{"compound": "cristobalite-type aluminum phosphate", "space_group": "I-4", "method": "PBE", "formation energy [eV atom⁻¹]": -2.67, "experiment": "AlPO4 (phase not stated): formation enthalpy = -1733.8 kJ/mol, or -2.9949 eV/atom (single crystal, 298 K)"}
{"compound": "LiNbSO", "space_group": "Pmm2", "system": "-2.4% [100] uniaxial strain", "method": "PBE", "unit-cell parameter a [Å]": 3.136, "b-axis lattice constant [Å]": 3.725, "cell parameter along the c axis [Å]": 5.191, "crystal density [g cm⁻³]": 4.050, "avg. NN distance rNN [Å]": 2.073, "shortest S nearest-neighbour distance [Å]": 2.387}
{"compound": "Nb2C (diniobium carbide)", "space_group": "P-3m1", "system": "under an applied pressure of 12 GPa", "method": "LAK", "calculated bandgap [eV]": 0.00, "experiment": "NbC0.5 (alloy, orthorhombic) at ambient pressure: band gap = 0 eV (a metal, no gap)"}
{"compound": "HfVTi2O8", "space_group": "Cmm2", "system": "under biaxial strain of +1% in the (100) plane", "method": "HSEsol", "net spin moment [μB per atom]": 0.08}